Simulation summary

| crystal | symmetry | functional | energy relative to the P-6m2 ordering [meV/atom] |
|---|---|---|---|
| Cr2CN | Pmma | RPA@r²SCAN | 4.603 |